Simulation summary

1. gaseous Rh(hfac)(cod), name: (1,5-cyclooctadiene)(hexafluoroacetylacetonato)rhodium: G0W0@ωB97X-D3(BJ)//ωB97X-D3(BJ) (remark: not checked against measurements) binding energy of occupied level 37 (counted from the highest, with levels of like energy grouped) 21.8 eV, binding energy of occupied level 38 (counted from the highest, with levels of like energy grouped) 21.9 eV, binding energy of occupied level 39 (counted from the highest, with levels of like energy grouped) 22.5 eV, binding energy of occupied level 40 (counted from the highest, with levels of like energy grouped) 23.6 eV, binding energy of occupied level 41 (counted from the highest, with levels of like energy grouped) 24.4 eV, binding energy of occupied level 42 (counted from the highest, with levels of like energy grouped) 24.7 eV